When the Mo adatom on Mo/Si-terminated A15 Mo3Si(100) (ideal cut, lowest-energy termination) is calculated with r2SCAN meta-GGA (remark: not checked against measurements), the effective formation energy at 300 °C relative to the stoichiometric bulk crystal is 1.36 eV.
When Ta on Si's site paired with one Si vacancy in Ta2Si in I4/mcm, tetragonal is calculated with RPBE (remark: the same calculation in r2SCAN missed its lab check on diffusion in compounds), the defect formation energy (effective), E_f^eff, for the on-stoichiometry crystal at 300 °C is 4.88 eV.
We ran r2SCAN meta-GGA on V_Ru at the Al-terminated (100) surface of CsCl-type RuAl (bulk-terminated, minimum-surface-energy termination) (remark: not checked against measurements; uses lower magnetic states in which it wasn't relaxed) and found that its effective formation energy at 300 °C relative to the stoichiometric bulk crystal is 1.60 eV.
We ran RPBE on an aluminum vacancy (V_Al) in AlPd in P213, cubic (remark: the same calculation in r2SCAN missed its lab check on diffusion in compounds) and found that its defect formation energy (effective), E_f^eff, for the on-stoichiometry crystal at 300 °C is 1.58 eV.
We ran RPBE on the silicon vacancy defect on the (100)-oriented surface of FeB-type HfSi terminated by Si atoms (bulk-terminated, minimum-surface-energy termination) (remark: not checked against measurements; its lowest form is 2 × Si vacancy plus Si adatom; this ideal face wouldn't be stable in equilibrium) and found that its effective formation energy at 300 °C relative to the stoichiometric bulk crystal is 0.08 eV.
When La on Si's site paired with one Si vacancy in LaSi2 in I41/amd, tetragonal is calculated with RPBE (remark: the same calculation in r2SCAN missed its lab check on diffusion in compounds), the defect formation energy (effective), E_f^eff, for the on-stoichiometry crystal at 300 °C is 4.11 eV.
We ran RPBE on the V adatom on the Al termination of DO22 Al3V(101) (bulk-terminated, minimum-surface-energy termination) (remark: not checked against measurements; its lowest form is V on Al's site plus Al adatom; uses lower magnetic states in which it wasn't relaxed; this ideal face wouldn't be stable in equilibrium) and found that its effective formation energy at 300 °C relative to the stoichiometric bulk crystal is 0.24 eV.
When the Cu vacancy on the Al/Cu-terminated (20-1) surface of C2/m CuAl (surface atoms shifted to the lowest-energy configuration found at the cut's own periodicity, cell setting with β = 125°) is calculated with r2SCAN meta-GGA (remark: not checked against measurements; this form of the face wouldn't be stable in equilibrium), the effective formation energy at 300 °C relative to the stoichiometric bulk crystal is 0.05 eV.
When a gold vacancy (V_Au) in Al2Au in Fm-3m, cubic is calculated with RPBE (remark: the same calculation in r2SCAN missed its lab check on diffusion in compounds), the defect formation energy (effective), E_f^eff, for the on-stoichiometry crystal at 300 °C is 1.83 eV.
We ran RPBE on the Al adatom on the Sc-terminated C15 Al2Sc(100) surface (bulk-terminated, minimum-surface-energy termination) (remark: not checked against measurements; may include the magnetism of the slab's underside; this ideal face wouldn't be stable in equilibrium) and found that its effective formation energy at 300 °C relative to the stoichiometric bulk crystal is 0.08 eV.
We ran RPBE on interstitial Al in Al3Ta in I4/mmm (D022 structure) (remark: not checked against measurements) and found that its defect formation energy (effective), E_f^eff, for the on-stoichiometry crystal at 300 °C is 3.93 eV.
We ran RPBE on the Ti adatom on Al-terminated L10 TiAl(100) (bulk-terminated, minimum-surface-energy termination) (remark: not checked against measurements; uses lower magnetic states in which it wasn't relaxed) and found that its effective formation energy at 300 °C relative to the stoichiometric bulk crystal is 0.63 eV.
We ran RPBE on atomic silicon adsorbed on the Si-terminated (10-10) surface of VSi2 in the C40 structure (topmost atoms moved to the most favorable positions found, as-cut periodicity retained) (remark: not checked against measurements; its lowest form is Si vacancy plus 2 × Si adatom; this form of the face wouldn't be stable in equilibrium) and found that its effective formation energy at 300 °C relative to the stoichiometric bulk crystal is -0.16 eV.
We ran RPBE on V_Ca on the Ca/Si-terminated (001) surface of CrB-type CaSi (bulk-truncated surface) (remark: not checked against measurements; its lowest form is Si vacancy plus Si on Ca's site; may not be converged with the cell's size; this ideal face wouldn't be stable in equilibrium) and found that its effective formation energy at 300 °C relative to the stoichiometric bulk crystal is 1.04 eV.
When Sc vacancy in Al3Sc in Pm-3m is calculated with RPBE (remark: the same calculation in r2SCAN missed its lab check on diffusion in compounds), the defect formation energy (effective), E_f^eff, for the on-stoichiometry crystal at 300 °C is 1.08 eV.
When the silicon vacancy defect on the (110)-oriented surface of CrB-type YSi terminated by Si atoms (bulk-terminated, minimum-surface-energy termination) is calculated with DFT (PBEsol) (remark: not checked against measurements; uses lower magnetic states in which it wasn't relaxed; this ideal face wouldn't be stable in equilibrium), the effective formation energy at 300 °C relative to the stoichiometric bulk crystal is 0.42 eV.